Computed values

Formula	Case	Method	Electron affinity χ [eV]
1T-HfSe2	2D sheet, 2 layers	WC	5.2